- ordered Hf0.5Zr0.5O2 in Pc, silver atom occupying a hafnium lattice site, total magnetic moment 2 μB for q = +1 and 1 μB for q = 0, metastable configuration at q = 0: r2SCAN meta-GGA (remark: the same atoms are lower as another defect; the spin is unsure; one charge would lose its carrier to a band) configuration coordinate displacement ΔQ for the +1/0 transition 2.41 amu^½ Å, max. atomic displacement, +1/0 0.14 angstrom
- amorphous SiO2 with a surface OH concentration of 4.1 × 10¹⁴ cm⁻², etch step (*O)Si(OH)3 + H2O(g) + NH3(g) → *OH + NH3(g) + Si(OH)4(g) (H2O breaking the last Si-O back bond, with NH3 as the proton's relay; once the site has reacted with 2 H2O), at the silicon atom originally bound to oxygen at 1.60, 1.61, 1.63 and 1.64 Å, with the 1.63 Å bond being cleaved, 1.45 nm² slab model: transition-state theory on RPBE//r2SCAN+rVV10 (remark: r2SCAN+rVV10 missed its lab check on barriers; a higher saddle may lie on the way; one patch of a glass that a learned potential made; one site of one small amorphous model; the reference surface relaxed to a lower form; the surface is metastable, as it has a lower form) log₁₀ of the surface reaction rate constant k (s⁻¹) from the adsorbed state at 25 °C -10.3, log₁₀ of the surface reaction rate constant k (s⁻¹) from the adsorbed state at 250 °C -0.7, log₁₀ of the surface reaction rate constant k (s⁻¹) from the adsorbed state at 600 °C 4.4
- rearranged form of amorphous Si3N4 with F and NH, one impact of a neutral 15 eV Ar atom, incident along the normal, aimed at a point 0.1 Å from the middle of the widest gap between the top atoms, on a line that passes 0.24 Å from H 1.7 Å below the top and 0.37 Å from N 2.5 Å below the top, slab at 0 K, depths below the host's highest atom, negative above it: r2SCAN molecular dynamics (remark: the total energy wasn't well conserved; one trajectory, not a mean; a learned potential made the glass) E_kin of the slab at 278.4 fs 3.18 eV
- Ti3SiC2 in P63/mmc, diffusion of interstitial vanadium: RPBE on r2SCAN geometries magnetic moment of V in the lowest-energy state 0 Bohr magnetons
- a-In–Ga–Zn–O with cation ratio In:Ga:Zn = 1:2:1, O atom (neighbours Ga at 1.88 Å (which has 3 O), Zn at 1.95 Å (5 O), Zn at 2.06 Å (4 O), In at 2.18 Å (6 O); 2.83 Å from the defect) at an O vacancy (charge +1; the missing O was bonded to 3 Ga; nearest metals Ga at 1.8 Å, Ga at 1.9 Å, Ga at 2.2 Å, Zn at 2.8 Å and Ga at 3.5 Å): HSE06 on r2SCAN geometries (remark: not checked against measurements; a learned potential made the glass; this form is never the stable one in HSE06) A_iso(¹⁷O) -60.1 MHz, smallest-magnitude principal value of the ¹⁷O hyperfine tensor -49.6 MHz, intermediate-magnitude ¹⁷O A-tensor principal component -50.0 MHz, principal ¹⁷O hyperfine coupling constant of largest magnitude -80.8 MHz
- solute Pd atom at the [1-10] symmetric tilt CSL boundary Σ27(115) in fcc Cu, one solute per 1.00 nm² of boundary area: r2SCAN meta-GGA (remark: not checked against measurements) FS segregation energy with the solute in its most stable site on either fracture surface, substitutional site in bulk Cu as zero (negative = bound) -0.21 eV
- CH3CCHCCH3* → CH3CCHCCH2* + H* on the Al-terminated NiAl(100) surface: optB88-vdW//rev-vdW-DF2 (remark: the same calculation in rev-vdW-DF2 missed its lab check) transition-state energy relative to the adsorbed reactant 1.20 eV
- amorphous gallium zinc oxide with an atomic Ga:Zn ratio of 1:2, O atom (neighbours Ga at 1.86 Å (which has 4 O), Ga at 1.91 Å (3 O), Zn at 1.99 Å (4 O); 2.02 Å from the defect) at an O vacancy (charge 0; the missing O was bonded to 1 Ga and 3 Zn; nearest metals Ga at 1.4 Å, Zn at 2.0 Å, Zn at 2.4 Å, Zn at 2.5 Å and Ga at 3.4 Å): LAK with a full core hole on r2SCAN geometries (remark: such values missed their lab check; a learned potential made the glass; includes a lasting rearrangement of the glass) oxygen K-edge absorption threshold shift ΔE relative to the same atom in the absence of the defect -0.62 eV, O K-edge XAS spectral centroid relative to that of the same atom in the absence of the defect -0.26 eV
- Int2 of Y-O bond breaking in YF2(H2O)-OY(OH)2(H2O) by H2O2 in aqueous solution (cluster model of Y2O3, O-O bond of the reagent kept), 3 further explicit waters, etchant at 1 mol/L, a path on which the metal first binds the new group; at this point: with the bond whole and a new group other than water on the metal: B3LYP-D4/C-PCM r(Y–O_leaving) 2.246 angstrom
- polar Pca2₁ phase of HfO2 with 6.25 cat.% Mg and compensating vacancies on 3.12% of O sites, biaxially strained (-2%) (001) film, single Hf30Mg2O62 SQS, coherent polarization reversal through the tetragonal structure: DFT (PBEsol) (remark: the same calculation in r2SCAN+rVV10 missed its lab check; the tetragonal structure is distorted; real films switch at far lower fields) intrinsic switching field from the maximum slope of the energy path, forward 14.5 MV/cm, E_c (intrinsic, max. path slope, backward) 12.1 MV/cm
- fluorinated monoclinic HfO2(-111), with 18.3 F per nm², one impact of a neutral 50 eV Xe atom, incident along the normal, aimed at a point 0.1 Å from the highest Hf atom, on a line that passes 0.54 Å from F 1.8 Å above the top and 0.10 Å from Hf at the top, slab at 0 K, depths below the host's highest atom, negative above it: r2SCAN molecular dynamics (remark: one trajectory, not a mean) projectile KE after 55.2 fs 6.12 eV, projectile KE after 63.6 fs 0.81 eV, projectile KE after 147.6 fs 1.25 eV, projectile KE after 189.5 fs 1.63 eV, projectile KE after 229.2 fs 1.78 eV, projectile KE after 305.4 fs 1.81 eV
- monoclinic ZrO2 in P21/c, nitrogen atom occupying an oxygen lattice site adjacent to a strontium atom occupying a zirconium lattice site, net charge +2, electron spin 1/2, host O site with 3 bonds to Zr averaging 2.09 Å, symmetry close to C1: HSE06 hybrid DFT total net spin on nitrogen atoms 0.65 electrons, total net spin on oxygen atoms 0.34 electrons, total net spin on strontium atoms 0.00 electrons, total net spin on zirconium atoms 0.01 electrons
- one CO molecule on free-standing monolayer 1H-MoS2 with a hole of one ring (three Mo and three S columns): rev-vdW-DF2 on r2SCAN+rVV10 geometries (remark: r2SCAN+rVV10 missed its lab check on the few such cases measured; the empty sheet may be in a higher spin state; the molecule can also react with the sheet) physisorption energy (negative if bound) -0.103 eV
- amorphous gallium zinc oxide with an atomic Ga:Zn ratio of 2:1, O atom (bonded to 2 Ga and 1 Zn; 3.08 Å from the defect) at interstitial H (charge -1; as a hydroxyl; nearest metals Ga at 2.4 Å, Zn at 2.7 Å, Ga at 2.7 Å, Ga at 3.0 Å and Zn at 3.1 Å): LAK on r2SCAN geometries (remark: such values missed their lab check; a learned potential made the glass; metals trap two of the electrons) ¹⁷O C_Q 4.53 MHz
- Sb2Te3, Te primary knock-on atom (PKA), tetradymite, CN = 3 (Sb), 140-atom cell, T = 0 K, r2SCAN+rVV10 cell parameters, knock-on direction ≈3° off [000-1] and 121° off the line to a bonded neighbour, straight path missing the Sb atom 4.8 Å ahead by 2.2 Å, E_PKA = 10.9 eV, single trajectory: r2SCAN meta-GGA (remark: not checked against measurements) trajectory maximum of E_pot − E_pot(perfect crystal) 9.00 eV
- (111) facet of In2O3 in the bixbyite structure, hydroxylated to 3.4 bridging OH per nm², surface In atom (bonded to 5 O, and to O of the adsorbate; 1.3 Å below the adsorbate-free surface's top heavy atom) beside reacted acetylacetone (enol) (split into C5H7O2 (on In) and H (on O)), surface coverage 0.56 nm⁻²: r2SCAN ΔSCF on r2SCAN+rVV10 geometries (remark: its calibration, in a metal, may not carry over; other products may be lower) binding energy E_b of the indium 3d5/2 level with respect to the vacuum level of the surface without adsorbates (calibrated to one measured line) 448.74 eV
- wurtzite AlN in P63mc, silver atom occupying an aluminum lattice site, 1 × 10^20 defects per cm^3, each with charge +1 and 3 unpaired electrons, no scattering by free carriers, mean over crystal directions: PBEsol (partly with r2SCAN force constants) + T-matrix and Boltzmann transport (remark: the same calculation in r2SCAN missed its lab check on dopants that give free carriers; the defect's scattering is probably a little low; leaves out scattering by the defect's spin or reorientation; from a small supercell, whose images affect the defect strongly) suppression of the phonon thermal conductivity at 300 K 64 %, 300 K thermal resistivity rise due to defects 5.7 m K/kW
- rocksalt MgO, titanium atom occupying a magnesium lattice site adjacent to a missing magnesium atom, charge-state-specific ground-state geometry: HSE06 hybrid DFT (remark: the supercell may bias an open shell's anisotropy; not checked against measurements) change in charged-state formation energy at E_F = VBM, q = -2, hydrostatic ΔV/V = -1.5% 122 meV, change in charged-state formation energy at E_F = VBM, q = -2, hydrostatic ΔV/V = +1.5% -125 meV, formation energy shift for q = -2 at E_F = E_V under -2% in-plane biaxial strain on (001), energetically preferred orientation 50 meV, formation energy shift for q = -2 at E_F = E_V under +2% in-plane biaxial strain on (001), energetically preferred orientation -324 meV, change in defect formation energy at -1% strain under uniaxial stress along [110] for charge state -2, most favorable orientation, Fermi level at the VBM -34 meV, change in defect formation energy at +1% strain under uniaxial stress along [110] for charge state -2, most favorable orientation, Fermi level at the VBM -154 meV
- an O vacancy near the interface of monoclinic ZrO2(001) on amorphous SiO2, 1.9 Å into the amorphous SiO2 from interface 2, at a site bonded to 2 Si: HSE06 hybrid DFT (remark: one site in one model) total spin magnetisation in charge state +1 1 Bohr magnetons, minimum Si–Si distance across the vacancy (q = +1) 2.83 angstrom, largest Hirshfeld-projected spin on any one atom, an Si atom, charge state +1 0.35 Bohr magnetons
- an adlayer of atomic Br on Al-terminated D023-ZrAl3(110), 1.47 nm² cell: r2SCAN+rVV10//rev-vdW-DF2 (remark: not checked against measurements) E_f per adsorbate at 0.7 nm⁻² (average, referenced to Br2(g)) -2.54 eV, E_f per adsorbate at 2.7 nm⁻² (average, referenced to Br2(g)) -2.44 eV, E_f per adsorbate at 4.1 nm⁻² (average, referenced to Br2(g)) -2.33 eV, E_f per adsorbate at 5.4 nm⁻² (average, referenced to Br2(g)) -2.23 eV, E_f per adsorbate at 6.8 nm⁻² (average, referenced to Br2(g)) -2.16 eV, E_f per adsorbate at 8.2 nm⁻² (average, referenced to Br2(g)) -2.04 eV
- a-In–Ga–Zn–O with cation ratio In:Ga:Zn = 1:3:6, Ga atom (bonded to 4 O; 3.98 Å from the defect) at an O vacancy holding one H (charge -1; as H on metal; the missing O was bonded to 2 Ga and 2 Zn; nearest metals Zn at 1.8 Å, Zn at 2.2 Å, Ga at 2.7 Å, Ga at 3.1 Å and Ga at 3.4 Å): LAK on r2SCAN geometries (remark: such values missed their lab check; a learned potential made the glass; it may ionize in a larger cell; metals trap two of the electrons, and in HSE06 such forms are almost never as stable as charge +1) ⁷¹Ga quadrupole coupling constant (C_Q) 17.0 MHz
- Si(100)-(2×1), with one NH2 and one H on each dimer, and every NH2 on the same side of the row, band of the antisymmetric deformation of CH3 bonded to N (mixed with the antisymmetric deformation of CH3 bonded to C; 6 modes per cell) at the reacting site after the step N-H* + Hf(NEtMe)4 → N-Hf(NEtMe)3* + HNEtMe, 1.2 nm² cell: DFT (PBEsol) (remark: the product may have lower forms) intensity-weighted mean harmonic frequency 1412 cm⁻¹
- Ti on the Al site at the coincidence interface between IrAl(110) and O-terminated α-quartz SiO2(0001), solute coverage 1 atom per 1.27 nm², 10:6 coincidence cell, 0° rotation, SiO2 strained 1.4% and -0.6%: r2SCAN meta-GGA (remark: not checked against measurements; an idealized interface, with no sites tried inside the SiO2; the partner has distorted; the host has moments that may be an artifact) minimum segregation energy over all sites, relative to a substitutional site in bulk IrAl (negative if bound) -1.14 eV
- a-LaAlO3, reaction Al-O + H2O → Al-OH + H-O of one molecule with one Al-O bond, at a representative 1.73 Å Al–O bond, attacked Al coordinated by 4 O, leaving O by 2 Al and 2 La at 84°, 118° and 131° to the bond: r2SCAN+rVV10 (remark: this method missed its lab check on reaction energies; a learned potential made the glass; other bonds change too; the search is unsure in glasses with a metal; the attacked bond doesn't fully break) ΔE_r with respect to the isolated gas molecule and the empty glass host (exothermic if < 0) 0.85 eV
- a-In–Ga–Zn–O with cation ratio In:Ga:Zn = 1:1:4, Zn atom (bonded to 4 O; 2.64 Å from the defect) at interstitial H (charge -1; as a hydroxyl; nearest metals Zn at 2.4 Å, Ga at 2.6 Å, Zn at 2.6 Å, Ga at 2.7 Å and Zn at 2.8 Å): LAK on r2SCAN geometries (remark: such values missed their lab check; a learned potential made the glass; the structure isn't a minimum in HSE06; it may ionize in a larger cell; metals trap two of the electrons, and in HSE06 such forms are almost never as stable as charge +1; includes a lasting rearrangement of the glass) C_Q (e²qQ/h) of ⁶⁷Zn -17.0 MHz
- (110) surface of CuCl, ligand transfer Cl* + Zn(CH3)2 → CH3* + ZnCl(CH3), which hands CH3 to a top Cu atom (originally bonded to 3 Cl), lateral cell area of 1.60 nm²: transition-state theory on rev-vdW-DF2//r2SCAN+rVV10 (remark: r2SCAN+rVV10 missed its lab check on barriers; a lower path may exist; the products lie above the transition state; the whole slab distorted, so it may not be the real surface) log10 r (r in s⁻¹ per free site) from the gas phase at 1 Torr, 150 °C -2.0, log10 r (r in s⁻¹ per free site) from the gas phase at 1 Torr, 250 °C -1.4, log10 r (r in s⁻¹ per free site) from the gas phase at 1 Torr, 350 °C -0.9, log10 k (k in s⁻¹) at 150 °C, starting from the adsorbed state 5.5, log10 k (k in s⁻¹) at 250 °C, starting from the adsorbed state 7.1, log10 k (k in s⁻¹) at 350 °C, starting from the adsorbed state 8.2
- PtSe2 monolayer capped by SnSSe (S-Sn-Se from the bottom), with the cap layer shifted 7/12 of the long in-plane cell diagonal from AbC CaB stacking, in-plane positions lettered from the bottom up, anions as capitals, layers strained to match, AbC AbC corresponds to 1/3: r2SCAN+rVV10 (remark: not checked against measurements) bilayer energy minus that of the AbC AbC stacking sequence 10.69 meV per unit cell, perpendicular distance between facing atomic planes of neighbouring layers 3.096 angstrom, electrostatic potential jump from the vacuum below to the vacuum above 296.2 mV
- bare Ni(111), ordered monolayer of the sulfonic acid C8H18O3S (R-SO3H → RSO3* + ½ H2, R = octyl), 4.81 molecules per nm², 1 per cell: r2SCAN+rVV10 on rev-vdW-DF2 geometries (remark: this kind of calculation missed its lab check; such changes were mostly too negative) coating-induced work function change -0.51 eV
- oxidation of the Si-C linkage of the cluster Si(OSiH3)2(OH)-CH3, modelling a low-dielectric-constant organosilicate, by aqueous H2O2 in the presence of F⁻, extra explicit H2O: 3, etchant: 1 M and preassociated, oxidation: multistep: ωB97M-V/SMD//B3LYP-D4 (remark: this method missed its lab check; probably too high, as this functional overestimates saddles with a long O-O bond) ΔE_el of the second saddle point vs. separated reactants, C-O forms, Si-C breaks, O-O breaks and H transfer 88.7 kJ mol⁻¹
- bare Au(111), C atom (in C2H6N; bonded to 3 H and N; one of 2 alike) of the adsorbed product of the step SiMe3(NMe2) → SiMe3* + NMe2*, coverage 0.86 per nm²: r2SCAN ΔSCF on r2SCAN+rVV10 geometries (remark: not checked against measurements; the real surface's full reconstruction is left out; the product may have lower forms) core-level C 1s binding-energy shift (relative to C bonded to 3 H and N in gaseous SiMe3(NMe2), after adding the adsorbate-free surface's work function) -1.27 eV, C 1s BE shift (initial-state only, adsorbate-free surface WF added, vs. C bound to 3 H and N in TMSDMA gas) 1.15 eV, C 1s binding energy shift due to final-state screening (reference: carbon attached to 3 H and one N in an isolated SiMe3(NMe2) molecule, after addition of the work function of the surface without adsorbate) -2.42 eV
- an extra O atom in amorphous Ta36Si14N50, in one cell, at the most stable site, with nearby atoms Ta 2.09, Ta 2.23, Ta 2.26, Ta 2.42 Å away, without zero-point energy: RPBE on rescaled r2SCAN geometries (remark: not checked against measurements; a cell of the glass isn't fully settled; a most stable site has a host atom moved to another place, and a lower one may have been missed; a learned potential made the glass) solution energy per atom at the energetically most favourable site, relative to spin-triplet O2(g) -3.63 eV
- NbN in P-6m2, Cd migration by the interstitial mechanism: RPBE on r2SCAN geometries (remark: not checked against measurements; a lower, disordered structure isn't counted) migration energy in the (001) plane 2.11 eV, barrier to long-range 3D migration 2.65 eV, solution energy at the highest saddle point, relative to bulk Cd 15.43 eV, energy cost of the true interstitial over the most stable form, where it replaces a host atom on its site 1.24 eV, direct interstitial hopping barrier (no intermediate substitutional configuration) 1.41 eV